First-principles data

B3LYP-D4/C-PCM with 12 explicit outer waters predicts that C2H8O7P2 dissolved in water (singlet, closed by a hydrogen bond from an acidic OH to another of its oxygens, protonated at alcohol O and phosphoryl O ×4; ligand, in any protonation state: 1-hydroxyethane-1,1-diphosphonate) has an average hydrogen-bond number ⟨N_HB⟩ (donor: solute, acceptor: outer waters) of 4.3 and a ⟨n_HB⟩ accepted from outer-shell waters of 6. B3LYP-D4/C-PCM with 12 explicit outer waters predicts that H2NSO3⁻(aq) (singlet; ligand, in any protonation state: sulfamate) has an average hydrogen-bond number ⟨N_HB⟩ (donor: solute, acceptor: outer waters) of 2 and a ⟨n_HB⟩ accepted from outer-shell waters of 6.3. B3LYP-D4/C-PCM with 12 explicit outer waters gives the aqueous C2H9N2⁺ ion (singlet, protonated at amine N; ligand, in any protonation state: ethylenediamine) an average hydrogen-bond number ⟨N_HB⟩ (donor: solute, acceptor: outer waters) of 3.3 and a ⟨n_HB⟩ accepted from outer-shell waters of 1. B3LYP-D4/C-PCM with 12 explicit outer waters gives aqueous C6H6NO6³⁻ (singlet; ligand, in any protonation state: nitrilotriacetate) an average hydrogen-bond number ⟨N_HB⟩ (donor: solute, acceptor: outer waters) of 0.0 and a ⟨n_HB⟩ accepted from outer-shell waters of 12.3. B3LYP-D4/C-PCM with 12 explicit outer waters gives C3H3NS dissolved in water (singlet; ligand, in any protonation state: thiazole) an average hydrogen-bond number ⟨N_HB⟩ (donor: solute, acceptor: outer waters) of 0.0 and a ⟨n_HB⟩ accepted from outer-shell waters of 1.3.